Simulation summary

Calculations on a Ga atom (bonded to 5 O; 3.43 Å from the defect) at an O vacancy (charge 0; the missing O was bonded to 1 In, 1 Ga and 1 Zn; nearest metals In at 1.6 Å, Ga at 1.6 Å, Zn at 2.7 Å, Zn at 3.1 Å and Ga at 3.4 Å) in amorphous InGaZnO4 with r2SCAN (remark: not checked against measurements; a learned potential made the glass; with the core hole its sign may differ) yield an initial-state Ga 1s core-level binding energy shift relative to the Ga average in the defect-free film of -0.14 eV and a Ga 1s BE shift (initial state only, same atom, defective minus pristine) of -0.14 eV.